Calculated properties

r²SCAN run on trigonal Pt2 Rh1 Si2 Y1 (P3̄m1) finished: σ_abs/V for a small spherical nanoparticle in water at λ = 400–700 nm = 20 μm²/μm³, σ_abs/V for a small spherical nanoparticle in water at λ = 700–1350 nm = 4.9 μm²/μm³